Calculated properties

- pyrite-type magnesium peroxide, (100) slab: DFT (r2SCAN) molecular adsorption energy of H2O with the functional used -0.92 eV, E_ads(dissociated H2O, adjacent fragments, this run's functional) 0.07 eV